Computed values

## PbSn4Te5 (C2/m)
r2SCAN results
remark: doubtful: the gap is so narrow that the bands may be inverted
hole effective mass (harmonic mean over directions): 0.042 m_e

## ordered Cd0.5Hg0.5S (Pmc21, orthorhombic)
r²SCAN+D3(BJ)-ATM results
E_form: -0.55 eV per atom

## CTiV (I-42d, tetragonal)
PBEsol results
V/N: 11.8 Å³ per atom

## ordered Sn0.5Si0.5O2 (I41/a, tetragonal)
PBEsol results
softest optical mode frequency at q = 0 (negative if unstable): 148.6 cm⁻¹
direction-averaged optical dielectric constant: 4.527
long-wavelength index of refraction (isotropic average): 2.128
double refraction (ne − no): 0.017